Simulation summary

Crystal  Case  Method  Remark  IIR per cell (E ⊥ surface) [km/mol]
hydroxylated α-Al2O3(0001) with a bridging OH density of 15.3 nm⁻²  band of the O-H stretch of OH bonded to two Al (one mode per cell) at the reacting site before the step O-SiMe3* + TiCl4 → O-TiCl3* + SiMe3Cl (earlier: SiMe3(NMe2) binds at O-H and loses NMe2 as HNMe2), supercell cross-section 1.4 nm²  rev-vdW-DF2  not checked against measurements  4.2
α-quartz SiO2(0001) with 9.7 geminal silanols per nm²  band of the O-H stretch of hydrogen-bonded OH bonded to Hf and Si (one mode per cell) at the reacting site after the step O-H* + HfCl4 → O-HfCl3* + HCl, 1.4 nm² cell  GGA-PBEsol  not checked against measurements; the product may have lower forms  23
hydroxylated monoclinic HfO2(001), with 7.6 bridging OH per nm²  band of the antisymmetric Hf-O stretch of O bonded to two Hf and Mo (mixed with the skeletal bend at Mo bonded to Cl and five O; skeletal bend at Hf bonded to seven O; one mode per cell) at the reacting site before the step O-H* + O-MoO2Cl* → (O)2MoO2* + HCl (earlier: MoO2Cl2 binds at O-H and loses Cl as HCl), 1.1 nm² cell  r²SCAN+rVV10  not checked against measurements; less sure, as it couples to atoms that were held  58
uncovered GaAs(110)  band of the antisymmetric Mo-O stretch of O bonded to Ga and Mo (one mode per cell) at the reacting site after the step MoO2Cl2 → MoO2Cl* + Cl*, supercell cross-section 1.4 nm²  r²SCAN+rVV10  not checked against measurements; the product may have lower forms  0.0
clean Cu(111) surface  band of the scissor of CH2 bonded to C and S (one mode per cell) at the reacting site after the step EtSH → SEt* + H* (EtSH dissociates at a bond to H), supercell cross-section 0.9 nm²  GGA-PBEsol  not checked against measurements; the product may have lower forms  0.0
clean Ru(0001) surface  band of the W-F stretch of F bonded to W (one mode per cell) at the reacting site before the step WF5* → WF4* + F* (earlier: WF6 dissociates at its bond to F), supercell cross-section 1.0 nm²  rev-vdW-DF2  not checked against measurements  49
Ir(111)-(2×2)-O (fcc hollow, 1/4 ML)  band of the bend of CH bonded to two C and Pt (mixed with the bend of CH bonded to two C, Ir and Pt; the 2nd highest in wavenumber of 6 such; one mode per cell) at the reacting site after the step Pt(MeCp)Me3 → C9H15Pt* + H* (Pt(MeCp)Me3 dissociates at a C-H bond of the ring's methyl), supercell cross-section 1.0 nm²  rev-vdW-DF2  not checked against measurements; the product may have lower forms  0.0
hydroxylated MgO(111), with 13.1 bridging OH per nm²  band of the O-H stretch of hydrogen-bonded OH bonded to three Mg (the lower in wavenumber of 2 such; one mode per cell) at the reacting site after the step O-H* + Hf(NMe2)4 → O-Hf(NMe2)3* + HNMe2, 0.9 nm² cell  r²SCAN+rVV10  not checked against measurements; the product may have lower forms  160
uncovered AlN(10-10)  band of the C-H stretch of CH3 bonded to N (the 4th highest in wavenumber of 6 such; 2 modes per cell) at the reacting site after the step Hf(NMe2)4 → Hf(NMe2)3* + NMe2*, supercell cross-section 0.9 nm²  HSE06-D3(BJ)  not checked against measurements; this method's intensities are noisy here, and weak ones by twofold or more; the product may have lower forms  14
clean Au(111) surface  band of the rock of CH3 bonded to N (the 2nd highest in wavenumber of 4 such; one mode per cell) at the reacting site after the step SiMe3(NMe2) → SiMe3* + NMe2*, supercell cross-section 1.2 nm²  GGA-PBEsol  not checked against measurements; the real surface's full reconstruction is left out; the product may have lower forms  0.0
H-passivated Si(100)-2×1 surface made up of H–Si–Si–H dimers  band of the bend of SiH bonded to three Si (8 modes per cell) at the reacting site before the step Si-H* + Mo(NtBu)2(NMe2)2 → Si-Mo(NtBu)2(NMe2)* + HNMe2, supercell cross-section 1.2 nm²  GGA-PBEsol  not checked against measurements  0.6
clean Rh(111) surface  band of the symmetric Mo-O stretch of O bonded to Mo and Rh (one mode per cell) at the reacting site before the step MoO2Cl* → MoO2* + Cl* (earlier: MoO2Cl2 dissociates at its bond to Cl), supercell cross-section 1.0 nm²  GGA-PBEsol  not checked against measurements  0.9